Computed values

Q: What does PBEsol+SOC give for Ge2Hf3 (P4/mbm)?
A: The plasma frequency ωp is 3.4 eV, the Fermi-surface rms of the electron group velocity is 0.34 ×10⁶ m/s, the total DOS at the Fermi level (both spins) is 0.71 per eV per atom, the electron-phonon coupling parameter λep is 0.39, the λtr is 0.43 and the λtr-weighted median phonon energy is 13 meV.

Task: estimate the r²SCAN result for BaNiZn2 (Cmcm).
Answer: ħω_p,a 5.0 eV, plasma frequency along the b axis 2.8 eV and ħω_p,c 4.3 eV

Task: estimate the r²SCAN result for AlNTi2 (R3m).
Answer: plasma frequency ωp 3.9 eV, Fermi-surface rms of the electron group velocity 0.42 ×10⁶ m/s, logarithmic moment ωln of the Eliashberg function 36 meV, root-mean-square phonon energy ħω_2 weighted by electron–phonon coupling 42 meV, λ⟨ω²⟩ 490 meV² and λ-weighted median phonon energy 34 meV

Q: What does r²SCAN give for Al2BaCu (Cmcm)?
A: The plasma frequency ωp is 4.2 eV, the Fermi-surface rms of the electron group velocity is 0.58 ×10⁶ m/s, the total DOS at the Fermi level (both spins) is 0.47 per eV per atom, the electron-phonon coupling parameter λep is 0.43, the λtr is 0.42 and the λtr-weighted median phonon energy is 17 meV.

Q: What does r²SCAN give for SiSrZn (P63/mmc)?
A: The ħω_p,a is 2.0 eV and the ħω_p,c is 0.92 eV.

Task: estimate the r²SCAN result for LaRuSi (P4/nmm).
Answer: plasma frequency ωp 3.5 eV, Fermi-surface rms of the electron group velocity 0.37 ×10⁶ m/s, logarithmic moment ωln of the Eliashberg function 12 meV, root-mean-square phonon energy ħω_2 weighted by electron–phonon coupling 19 meV, λ⟨ω²⟩ 180 meV² and λ-weighted median phonon energy 12 meV

Task: estimate the r²SCAN result for SV3 (I-42m).
Answer: plasma frequency ωp 2.0 eV, Fermi-surface rms of the electron group velocity 0.15 ×10⁶ m/s, total DOS at the Fermi level (both spins) 0.78 per eV per atom, electron-phonon coupling parameter λep 0.62, λtr 0.64 and λtr-weighted median phonon energy 25 meV

Task: estimate the PBEsol result for bcc Fe (Im-3m).
Answer: spin-resolved plasma frequency (majority channel) 5.8 eV, density of states at the Fermi energy in the majority spin channel 0.69 per eV per atom, λ (majority spin) 0.31, spin-resolved λtr for the majority channel 0.33, ħω_p (minority spin) 4.0 eV and Fermi-level DOS of minority-spin electrons 0.25 per eV per atom

Q: What does r²SCAN give for Ti3Ir2Ga3 (P-62m)?
A: The plasma frequency ωp is 2.1 eV, the Fermi-surface rms of the electron group velocity is 0.33 ×10⁶ m/s, the total DOS at the Fermi level (both spins) is 0.24 per eV per atom, the electron-phonon coupling parameter λep is 0.31, the λtr is 0.38 and the λtr-weighted median phonon energy is 16 meV.

Task: estimate the PBEsol result for ScFe6Sn4Ge2 (P6/mmm).
Answer: Drude plasma frequency for carriers of each spin separately 1.3 eV, Fermi-level DOS for each spin direction 0.27 per eV per atom, EPC constant λ (each spin) 0.45 and λtr (each spin) 0.47

Task: estimate the r²SCAN result for Ge2Ir2Sm (P4/nmm).
Answer: ħω_p,a 4.7 eV and ħω_p,c 2.1 eV

Task: estimate the PBEsol+SOC result for Ge5Te6 (R-3m).
Answer: plasma frequency ωp 3.6 eV, Fermi-surface rms of the electron group velocity 0.49 ×10⁶ m/s, total DOS at the Fermi level (both spins) 0.55 per eV per atom, electron-phonon coupling parameter λep 0.66, λtr 0.68 and λtr-weighted median phonon energy 9.3 meV

Task: estimate the r²SCAN result for Nb4N5 (I4/m).
Answer: ħω_p,a 2.9 eV and ħω_p,c 7.7 eV

Q: What does PBEsol+SOC give for CrB-type PtTh?
A: The ħω_p,a is 4.9 eV, the plasma frequency along the b axis is 4.4 eV and the ħω_p,c is 4.5 eV.

Task: estimate the r²SCAN result for AgMg2Sc2 (I4/mmm).
Answer: ħω_p,a 4.3 eV and ħω_p,c 3.6 eV

Q: What does r²SCAN give for Ge3NiY (Cmmm)?
A: The plasma frequency ωp is 4.2 eV, the Fermi-surface rms of the electron group velocity is 0.70 ×10⁶ m/s, the total DOS at the Fermi level (both spins) is 0.24 per eV per atom, the electron-phonon coupling parameter λep is 0.43, the λtr is 0.43 and the λtr-weighted median phonon energy is 13 meV.